Calculated properties

Formula	Symmetry	Case	Theory	Result
SnO	P4/nmm, No. 129	litharge structure	r2SCAN+rVV10	Bader atomic charge on Sn, site with 4 O neighbours 1.33 e; q$_{Bader}$(O), site coordinated by 4 Sn + 4 O -1.33 e
Nb$_{2}$N	P$\bar{3}$1m, No. 162	interstitial Sn (Sn$_{i}$) diffusion	r²SCAN	QTAIM (Bader) net atomic charge of Sn at the saddle point -0.50 e; local magnetic moment on Sn in the transition state 0 μ_B; saddle-point relaxation volume 22.5 Å^3; d$_{min}$(Sn-Nb) at the TS 2.41 Å; d$_{min}$(Sn-N) at the TS 2.80 Å